sodium yttrium oxide (C2/c, no. 15), neutral Na_Y center (site 2 of 2), 32-atom supercell by SOGGA => net spin moment of the cell 1.999 μB, largest spin moment on one atom 0.228 μB
RbK3Na2As2 (P3m1, no. 156), neutral V_Na center (site 1 of 2), 32-atom supercell by LDA => net spin moment of the cell 1 μB, largest spin moment on one atom 0.309 μB
Zn3V2O8 (Cmce), Cd substituting for V, 1 in 4 by r²SCAN => net spin moment of the cell 3 μB, largest spin moment on one atom 0.716 μB
Pt12Ni3Cu (P4/mmm), Ag substituting for Pt (site 3 of 5), 8.33% Ag by OFR2 (remark: doubtful) => net spin moment of the cell 3.762 μB
Sc4Ru7Ge6 (Im-3m), Mn substituting for Ru (6-fold site), 1 in 14 by HSE (remark: doubtful) => net spin moment of the cell 1.567 μB
delafossite YCuO2 (R-3m, no. 166), P_O center, site fraction 1/26 by GGA-PBEsol => net spin moment of the cell 1 μB, largest spin moment on one atom 0.225 μB
trilithium tantalate (P2/c, no. 13), Zn_Li center (site 3 of 3), site fraction 1/12 by GGA-PBEsol (remark: doubtful) => net spin moment of the cell 0.938 μB
Hf2WIrO8 (Cmmm), neutral W-on-Hf antisite, 24-atom cell by vdW-DF-cx (remark: doubtful: the moment doesn't fit the electron count, so bands are partly filled on this k-mesh) => net spin moment of the cell 1.737 μB, largest spin moment on one atom 0.948 μB
geikielite (magnesium titanium trioxide), Y_Ti center, site fraction 1/8 by r2SCAN+rVV10 => net spin moment of the cell 1 μB, largest spin moment on one atom 0.120 μB
dizinc titanate (Fd-3m, no. 227), neutral V_Zn center, 28-atom supercell by MS-B86bl => net spin moment of the cell 1.998 μB, largest spin moment on one atom 0.132 μB
InAlPAs (Pmm2, no. 25), neutral V_Al center (next to 4 As), 32-atom supercell by WC (remark: doubtful) => net spin moment of the cell 1.073 μB
RbGeSbBr6 (P312), neutral Li interstitial, 27-atom cell by MS1 => net spin moment of the cell 0.999 μB
In2Ga2S3Se (R3m, no. 160), neutral S_In center (site 2 of 2), 32-atom supercell by LDA (remark: doubtful) => net spin moment of the cell 0.000 μB, largest spin moment on one atom 0.000 μB
Cu6MnWSe8 (P-4m2), Bi substituting for Se (next to 3 Cu and 1 Mn), 1 in 16 by GGA-PBEsol => net spin moment of the cell 5 μB, largest spin moment on one atom 2.853 μB
SrCaHf2O6 (Imm2, no. 44), Nb_Hf center, site fraction 1/6 by AK13 => net spin moment of the cell 0.997 μB, largest spin moment on one atom 0.833 μB
CaV2O5 (P21/m, no. 11), Br_O center (next to 3 V), site fraction 1/20 by r2SCAN+D3(BJ)-ATM => net spin moment of the cell 1 μB, largest spin moment on one atom 1.355 μB
Mo2S2SeTe (P-6m2, no. 187), neutral V_Se center, 36-atom supercell by TASK => net spin moment of the cell 0.077 μB, largest spin moment on one atom 0.016 μB
ordered Sc0.625Al0.375N (P-4, no. 81), neutral V_N center (next to 2 Al and 2 Sc), 32-atom supercell by r²SCAN => net spin moment of the cell 1 μB, largest spin moment on one atom 0.088 μB
MgSnC2O6 (R-3), Al substituting for C, 1 in 14 by AK13 => net spin moment of the cell 0.999 μB, largest spin moment on one atom 0.138 μB
α-quartz GeO2 (P3121), Mn substituting for Ge, 1 in 9 by GGA-PBEsol => net spin moment of the cell 3 μB, largest spin moment on one atom 2.293 μB
Ga4Al3P4As3 (R3m, no. 160), Pb_Al center (site 3 of 3), site fraction 1/9 by r²SCAN (remark: doubtful: the k-mesh, or the interpolation on it, may be too coarse) => net spin moment of the cell 0.249 μB, largest spin moment on one atom 0.031 μB
24R-carborundum, Re_Si center (site 6 of 8), doped with 4.17% rhenium by MVS (remark: doubtful: the moment doesn't fit the electron count, so bands are partly filled on this k-mesh) => net spin moment of the cell 1.515 μB, largest spin moment on one atom 1.104 μB
SrLa2S2F4 (I4/mmm, no. 139), As_S center, site fraction 1/8 by r2SCAN+D3(BJ) => net spin moment of the cell 1 μB, largest spin moment on one atom 0.583 μB
NaCr3O8 (C2/m), P substituting for O (site 3 of 3), 1 in 24 by mTASK => net spin moment of the cell 10 μB, largest spin moment on one atom 3.059 μB